First-principles data

## PdSn in Pnma, (010) surface, 8.0 Å film
DFT (LDA) results
density of states within about 0.2 eV of the Fermi level: 0.445 states/eV per atom

## Fe₄Ni in I4/mmm
DFT-PBE results
formation energy: 0.0 eV/atom

## In₂O₃ (indium oxide), (0001) thin film, approx. thickness 10 Å, Y instead of the outermost In
RPBE results
ionization potential: 3.5 eV

## ordered SnS₀.₅Se₁.₅ in P2₁/m
r2SCAN+D3(BJ) results
remark: doubtful
hole mass (harmonic mean over directions): 0.685 m_e

## SnAl2GeO6 in R3
DFT (LDA) results
hole mass (harmonic mean over directions): 1.643 m_e

## BiSbTe₃ in Cm, isolated sheet, 1L
PBE+D3(BJ) results
mean distance to the nearest neighbour: 3.036 Å
height between the outermost atoms: 7.549 Å
lattice constant a: 4.289 Å
lattice constant b: 22.34 Å

## HfZr, (11-20) film, about 8 Å thick, with Ga for the outermost Hf
DFT-r2SCAN results
work function: 3.5 eV

## LaSbO₄ (lanthanum orthoantimonate) in Pbcn, Ta replacing Sb, 1 in every 8 substituted
MACE-MPA-0 (machine-learned potential) results
substitution energy: -5.1 eV

## ordered Hf₀.₇₅Ti₀.₂₅O₂ in I4̄2m, neutral H interstitial, 24-site supercell
DFT-r2SCAN results
calculated widest gap near the Fermi level: 3.449 eV
calculated gap between filled and empty levels: 0.000 eV

## diamond-cubic Ge in Fd-3m
MACE-MPA-0 (machine-learned potential) results
shear modulus (Hill average): 42.39 GPa
Young's modulus (Hill average): 106.7 GPa
elastic constant C11: 112.2 GPa
elastic constant C12: 54.01 GPa
elastic constant C44: 54.54 GPa
Poisson's ratio (Hill average): 0.258
experiment: shear modulus = 54.8 GPa, Young's modulus = 132 GPa, C11 = 124 GPa (diamond, 298 K, ultrasound), C12 = 49.23 GPa, C44 = 68 GPa (cubic), Poisson's ratio = 0.27 (diamond, 300 K)

## ordered MgTe₀.₂₅Se₀.₇₅ in R3m, As replacing Se (site 1 of 3), 1 in every 12, with -3% equibiaxial strain parallel to (0001) in the ordered crystal's frame
DFT-r2SCAN results
remark: doubtful: it includes the strain energy of another functional's geometry
substitution energy: 2.9 eV

## (112̄0) 2H-silicon surface, 11.4 Å film with H-terminated surfaces
DFT-HSE06 results
calculated smallest direct gap: 2.005 eV
experiment: bulk Si (phase not stated): smallest direct gap = 3.4 eV (4.2 K, at the Γ point)

## In₂Ga₄Se₃S₃ in Cm, isolated sheet, 1L
PBE+D3(BJ) results
remark: doubtful
ionization potential: 6.1 eV

## Zr₂Sn₂S₃Se₅ in P1, neutral S-on-Se antisite (site 1 of 5), 24-atom cell, chemical potentials of the pure elements
PET-MAD-S 1.6+D3(BJ) (machine-learned potential) results
formation energy: -0.2 eV

## ZnN2H4Se in P21, neutral Zn-on-Se antisite, 32-atom cell, from the pure elements
MACE-MPA-0+D3(BJ) (machine-learned potential) results
formation energy: 3.1 eV

## rutile GeO2 in P42/mnm, (001) surface, 5.8 Å film
PBE+D3 results
electron affinity: 5.8 eV